Calculated properties

HfO2 (space group Pca21), Mg on Hf's site next to a vacancy of O / HSE06 hybrid DFT (remark: the host may rearrange around Mg_Hf–v_O(+2); shallow levels aren't counted) / q$_{max}$ (most positive stable charge): 2 e
4H-silicon carbide, P–S defect pair (P$_{C}$–S$_{C}$) / HSE06 hybrid DFT (remark: shallow levels aren't counted) / q$_{max}$ (most positive stable charge): 3 e / lower limit of the stable charge-state range: 0 e